Calculated properties

formula, symmetry, theory, interband ε2 averaged over 800–2500 nm
HfIn, C2/m, r2SCAN, 34